Calculated properties

[PBEsol+D3(BJ)] NaLiBe2P2 (space group P-3m1), neutral Na-on-Li antisite, 54-atom host supercell, chemical potentials taken from the elemental phases (remark: doubtful: it includes the strain energy of another functional's geometry): defect formation energy = 0.37 eV
[vdW-DF2] Hf3PtS8, neutral S vacancy (site 1 of 4) in a sheet, 36-atom cell, from the pure elements (remark: doubtful: it includes the strain energy of another functional's geometry): defect formation energy = 1.32 eV
[PBEsol] Y2PdAg (space group P4/mmm), neutral Pd vacancy, 32-atom cell, from the pure elements: defect formation energy = 2.21 eV
[PET-OMAD-S (machine-learned potential)] Nb4Mo5 (space group P-3m1), neutral Mo vacancy (next to 1 Mo and 7 Nb), supercell size: 36 atoms, chemical potential limit: Nb-rich: defect formation energy = 2.68 eV
[PBEsol] Ni8In2Bi (space group P4/mmm), neutral Ni-on-In antisite, 44-atom host supercell, chemical potentials taken from the elemental phases: defect formation energy = 0.81 eV
[r²SCAN+rVV10] Zr2Pt3PdSi4 (space group P-4m2), neutral Si vacancy (site 2 of 3), 40-atom host supercell, chemical potentials taken from the elemental phases: defect formation energy = 1.71 eV
[PBEsol] ZrSn4S2Se8 (space group P3m1), neutral Se-on-Sn antisite (site 1 of 4), 45-atom host supercell, chemical potentials taken from the elemental phases (remark: doubtful: it includes the strain energy of another functional's geometry): defect formation energy = 1.75 eV
[r2SCAN] Pb8SSe7 (space group Pmmm), neutral S-on-Se antisite (site 3 of 4), 32-atom host supercell, chemical potentials taken from the elemental phases: defect formation energy = 0.05 eV
[r2SCAN] Zr4N (space group Pm-3m), neutral Zr vacancy (12-fold site), 40-atom cell, N-rich (remark: doubtful): defect formation energy = 1.29 eV
[PET-OMat-S (machine-learned potential)] CdZn2STe2 (space group P3m1), neutral Te-on-S antisite, 24-atom cell, from the pure elements: defect formation energy = 0.59 eV
[rVV10] AsOF (space group P21), neutral As vacancy, 36-atom host supercell, chemical potentials taken from the elemental phases: defect formation energy = 5.53 eV
[PBEsol] MnCo2Ga4 (space group P4/mmm), neutral interstitial B, 28-atom host supercell, chemical potentials taken from the elemental phases (remark: doubtful: it relaxed to a cell whose proportions differ from the given one's by over 8%): defect formation energy = 1.52 eV